r2SCAN+rVV10 gives a gain peak (mostly the umbrella of CH3 bonded to Al) in the infrared difference spectrum (after less before, reacting groups only, field normal to the surface, 20 cm-1 line width) of the step O-SiMe3* + Al2Me6 → O-Al2Me5* + SiMe4 (earlier: SiMe3(NMe2) binds at O-H and loses NMe2 as HNMe2) on α-cristobalite SiO2(101) surface with 4.9 single silanol groups per nm² (1.6 nm² supercell) (remark: such values missed their lab check in r2SCAN+rVV10; the product may have lower forms) a harmonic wavenumber of 1219 cm-1.